Computed values

AuCu2Zn (space group Pmm2), In at the Zn position, 1 in 8 by vdW-DF2 (remark: doubtful: it includes the strain energy of another functional's geometry) → substitution energy 0.55 eV
Ti3Pd7 (space group C2/m), (100) surface, 13.7 Å film by r²SCAN → surface energy 1.98 J/m2
(100) WMo surface (space group P4/nmm), 8.9 Å film by r2SCAN+SOC → work function 4.76 eV
Au4In5Sn3 (space group I-42m) by r²SCAN → volume 24.2 Å³/atom
Ba2TiSnO6 (space group Fm-3m), neutral Cu interstitial defect, 30-atom cell by HSE03 → calculated widest gap near the Fermi level 2.396 eV, calculated gap between filled and empty levels 0.000 eV, largest spin moment on one atom 0.458 μB
(101) Ti3MoCo2 surface (space group P4/mmm), 5.7 Å film by LDA → density of states within about 0.2 eV of the Fermi level 1.221 states/eV per atom
Lu2C3N6 (space group R32), S at the N position, 1 in 24 by AM05 → net spin moment of the cell 1 μB, largest spin moment on one atom 0.236 μB
MnCu3Al4 (space group P4/mmm), neutral vacant Mn site, 32-atom cell, from the pure elements by TM (remark: doubtful: it includes the strain energy of another functional's geometry) → defect formation energy 1.70 eV
Al4As3Sb (space group Cm) by PET-OMAD-S+D3(BJ) (machine-learned potential) → bulk modulus 67 GPa
(10-10) ScAgSn surface (space group P63mc), 15.8 Å film by HSE06 → work function 4.54 eV
(101) BaSr2Fe2O6 surface (space group I4/mmm), 11.3 Å film by PET-OMat-S (machine-learned potential) (remark: not the ground state) → surface energy 0.63 J/m2
Y6RhZn5 (space group Cmmm) by r²SCAN → density of states within about 0.4 eV of the Fermi level 0.610 states/eV per atom
Cu8Au (space group Immm) by PBEsol → energy of formation 0.01 eV/atom
Ni2Se3 (space group R-3c), neutral Se interstitial, 30-atom cell, Ni-rich by PBEsol → defect formation energy 2.63 eV
La5Cu4P4O4Cl2 (space group I4/mmm), neutral Cl antisite on the Cu site, 38-atom cell, from the pure elements by PET-OMat-S (machine-learned potential) (remark: doubtful: the cell, or its vacuum, may be too small for this result) → defect formation energy 0.70 eV
Nb2CSb (space group R-3m), neutral vacant Sb site, 28-atom cell by HSE06 → density of states within about 0.4 eV of the Fermi level 0.538 states/eV per atom